DFT results

Calculations on Au1 Li1 Te3 Th1 (Cmcm, No. 63) with r2SCAN+SOC yield a valence-band spin splitting of 0.00 meV, a spin-splitting coefficient αVB of 0.00 eV Å, a spin splitting of the conduction band of 0.00 meV and a conduction-band spin-splitting coefficient α of 0.00 eV Å.
Calculations on In1 La1 Po2 (Amm2, No. 38) with r2SCAN+SOC yield a valence-band spin splitting of 61 meV, a spin splitting of the conduction band of 13 meV and a conduction-band spin-splitting coefficient α of 0.97 eV Å.
Calculations on Ge1 H2 S3 (Imm2, No. 44) with r2SCAN+SOC yield a valence-band spin splitting of 0.00 meV and a spin splitting of the conduction band of 0.00 meV.
Calculations on As2 Rb8 Se1 (Immm, No. 71) with r2SCAN+SOC yield a valence-band spin splitting of 0.00 meV, a spin-splitting coefficient αVB of 0.00 eV Å, a spin splitting of the conduction band of 0.00 meV and a conduction-band spin-splitting coefficient α of 0.00 eV Å.
With r2SCAN+SOC, we obtain for C19H16BrNO (P2_1, No. 4) a valence-band spin splitting of 0.00 meV and a spin splitting of the conduction band of 0.00 meV.
Calculations on La1 S4 Tl2 Y1 (P2/m, No. 10) with r2SCAN+SOC yield a valence-band spin splitting of 0.00 meV, a spin-splitting coefficient αVB of 0.00 eV Å, a spin splitting of the conduction band of 0.00 meV and a conduction-band spin-splitting coefficient α of 0.00 eV Å.
Calculations on ordered Ba0.5Sr0.25Ca0.25Te (P2/m, No. 10) with r2SCAN+SOC yield a valence-band spin splitting of 0.00 meV, a spin-splitting coefficient αVB of 0.00 eV Å, a spin splitting of the conduction band of 0.00 meV and a conduction-band spin-splitting coefficient α of 0.00 eV Å.
Calculations on F6 Sn2 Sr1 (C2/c, No. 15) with r2SCAN+SOC yield a valence-band spin splitting of 0.00 meV, a spin-splitting coefficient αVB of 0.00 eV Å, a spin splitting of the conduction band of 0.00 meV and a conduction-band spin-splitting coefficient α of 0.00 eV Å.
With r2SCAN+SOC, we obtain for ordered Ba0.25Sr0.75BiO3 (P1, No. 1) a valence-band spin splitting of 4 meV, a spin splitting of the conduction band of 13 meV and a conduction-band spin-splitting coefficient α of 0.42 eV Å.
Calculations on Ba1 O13 S4 (C2/c, No. 15) with r2SCAN+SOC yield a valence-band spin splitting of 0.00 meV, a spin-splitting coefficient αVB of 0.00 eV Å, a spin splitting of the conduction band of 0.00 meV and a conduction-band spin-splitting coefficient α of 0.00 eV Å.
Calculations on Ac3 In1 O8 Rb4 (R-3m, No. 166) with r2SCAN+SOC yield a valence-band spin splitting of 0.00 meV, a spin-splitting coefficient αVB of 0.00 eV Å, a spin splitting of the conduction band of 0.00 meV and a conduction-band spin-splitting coefficient α of 0.00 eV Å.
Calculations on F1 Na1 O12 P3 Sr3 Y1 (P-3, No. 147) with r2SCAN+SOC yield a valence-band spin splitting of 0.00 meV, a spin-splitting coefficient αVB of 0.00 eV Å, a spin splitting of the conduction band of 0.00 meV and a conduction-band spin-splitting coefficient α of 0.00 eV Å.
Calculations on Janus SnSeS with r2SCAN+SOC yield a valence-band spin splitting of 0.00 meV and a spin splitting of the conduction band of 5 meV.
With r2SCAN+SOC, we obtain for Cl6 Li1 Pb1 Tl1 (P-31c, No. 163) a valence-band spin splitting of 0.00 meV, a spin-splitting coefficient αVB of 0.00 eV Å, a spin splitting of the conduction band of 0.00 meV and a conduction-band spin-splitting coefficient α of 0.00 eV Å.
Calculations on F1 Rb1 Se1 Tl2 (P2_1/m, No. 11) with r2SCAN+SOC yield a valence-band spin splitting of 0.00 meV, a spin-splitting coefficient αVB of 0.00 eV Å, a spin splitting of the conduction band of 0.00 meV and a conduction-band spin-splitting coefficient α of 0.00 eV Å.
Calculations on Cs3LuAs2 (Ibam) with r2SCAN+SOC yield a valence-band spin splitting of 0.00 meV, a spin-splitting coefficient αVB of 0.00 eV Å, a spin splitting of the conduction band of 0.00 meV and a conduction-band spin-splitting coefficient α of 0.00 eV Å.
With r2SCAN+SOC, we obtain for C7H18N2O6 (P21) a valence-band spin splitting of 0.00 meV and a spin splitting of the conduction band of 0.00 meV.
With r2SCAN+SOC, we obtain for F6 Ga1 Li1 Mg1 (P4_2nm, No. 102) a valence-band spin splitting of 0.00 meV and a spin splitting of the conduction band of 0.00 meV.
With r2SCAN+SOC, we obtain for C16H19FO (P2_1, No. 4) a valence-band spin splitting of 0.00 meV and a spin splitting of the conduction band of 0.00 meV.
With r2SCAN+SOC, we obtain for ordered K1.5Na0.5S (Ibam, No. 72) a valence-band spin splitting of 0.00 meV, a spin-splitting coefficient αVB of 0.00 eV Å, a spin splitting of the conduction band of 0.00 meV and a conduction-band spin-splitting coefficient α of 0.00 eV Å.
With r2SCAN+SOC, we obtain for K2 O6 Os1 Sr1 (I4/m, No. 87) a valence-band spin splitting of 0.00 meV, a spin-splitting coefficient αVB of 0.00 eV Å, a spin splitting of the conduction band of 0.00 meV and a conduction-band spin-splitting coefficient α of 0.00 eV Å.
With r2SCAN+SOC, we obtain for F6 Pb1 Rb2 Sr1 (Fm-3m, No. 225) a valence-band spin splitting of 0.00 meV, a spin-splitting coefficient αVB of 0.00 eV Å, a spin splitting of the conduction band of 0.00 meV and a conduction-band spin-splitting coefficient α of 0.00 eV Å.
With r2SCAN+SOC, we obtain for C2H8AgClN2O4 (P2_1/c, No. 14) a valence-band spin splitting of 0.00 meV, a spin-splitting coefficient αVB of 0.00 eV Å, a spin splitting of the conduction band of 0.00 meV and a conduction-band spin-splitting coefficient α of 0.00 eV Å.
Calculations on BiPaS4 (P2/m) with r2SCAN+SOC yield a valence-band spin splitting of 0.00 meV, a spin-splitting coefficient αVB of 0.00 eV Å, a spin splitting of the conduction band of 0.00 meV and a conduction-band spin-splitting coefficient α of 0.00 eV Å.